Simulation summary

## Ti3SSe2Te3 (P3m1), keeping the Hf3SSe2Te3 lattice
HSE06 results
calculated VBM–CBM gap: 0.00 eV

## Ti5Ru3Ga2 (P3m1)
HSE06 results
average DOS within approximately ±0.2 eV of the Fermi level: 0.606 states/eV per atom

## FePt2Pd (Pmmm)
PBEsol+SOC results
average DOS within approximately ±0.2 eV of the Fermi level: 0.964 states/eV per atom
largest local spin magnetic moment μ_spin: 2.997 μ_B
largest magnitude of the atomic orbital moment μ_L: 0.069 μ_B

## Mg5Y (P4/mmm)
rSCAN results
remark: doubtful: it includes the strain energy of another functional's geometry
heat of formation: -0.05 eV/atom

## CoGe (P63/mmc), B4-type starting model
HSE06 results
remark: doubtful: it includes the strain energy of another functional's geometry
E − E(C2/m): 568.8 meV atom⁻¹

## SbGa2NAs2 (Imm2)
SevenNet-l3i5 (machine-learned potential) results
heat of formation: 0.02 eV/atom

## AgNi8In3 (R3m)
PBEsol results
volume per atom: 13.2 Å3/atom

## Mg2RhCuO6 (R3)
LDA results
remark: doubtful: it includes the strain energy of another functional's geometry
heat of formation: -1.74 eV/atom

## MnFe3PtNi3 (Imm2), +0.5% (001) biaxial strain
r2SCAN results
magnetization M: 1.91 μ_B/atom

## PbSn4O9 (C2)
HSE12s results
lowest zone-center optical phonon frequency (negative if imaginary): 34.10 cm^-1

## Cu5SnSi (P4/mmm), uniaxial strain ε = -3% along [110]
r2SCAN results
average DOS within approximately ±0.2 eV of the Fermi level: 0.275 states/eV per atom
energy relative to the unstrained structure: 4.129 meV atom⁻¹
stress along the uniaxial loading direction (positive for tension): -3.004 GPa

## TlFeCl6 (R-3), 120-degree spiral spin configuration
BLYP results
largest local spin magnetic moment μ_spin: 3.707 μ_B
energy relative to the FM-initialized state: -20.33 meV per Fe atom

## Al3Mo2Cu (P4/mmm)
HSE06 results
remark: without LO-TO splitting
highest phonon wavenumber at q = 0 (without LO–TO splitting): 368 cm^-1

## TiNb2AlC2 (P63/mmc)
HSE06 results
average DOS within approximately ±0.4 eV of the Fermi level: 0.231 states/eV per atom

## ScZrP2 (Imma)
r2SCAN results
average DOS within approximately ±0.4 eV of the Fermi level: 0.336 states/eV per atom
ΔE relative to the R-3m configuration: -0.071 meV atom⁻¹

## HfSnO4 (Pm)
MACE-MPA-0 (machine-learned potential) results
volume per atom: 11.9 Å3/atom